First-principles data

CsRbSnI6 in F-43m, no. 216 by DFT (PBEsol) (remark: doubtful: the cell and its end members may not have kept one structure) -> energy of mixing from Cs2SnI6 and Rb2SnI6 in the Fm-3m structure 0.215 meV/atom